At the HSE06+D3 level, monoclinic C6H3Cl3 [C2/c, No. 15] (at 2 GPa) shows a volume per atom of 13.0 Å³/atom.
According to r²SCAN, hexagonal strontium gold arsenide (SrAuAs) [P63/mmc, No. 194] (on the lattice of SrAuP) has an avg. NN distance r_NN of 2.768 Å and a ⟨d⟩ from the As site to its 3 NNs of 2.508 Å.